Simulation summary

DFT (PBEsol) gives B1 zirconium carbide (remark: metallic, and in good metals electrons carry most of the heat) an electronic thermal conductivity by Wiedemann Franz at 300 K (r2SCAN) of 40.00 W/(m K), a Debye mean of the sound speeds of 5.55 km/s, a highest sound speed in any direction of 8.61 km/s, a lowest sound speed in any direction of 4.80 km/s, an acoustic impedance of a polycrystal of 55.9 MRayl and a least lattice thermal conductivity at 300 K by Cahill's model of 1.40 W/(m K).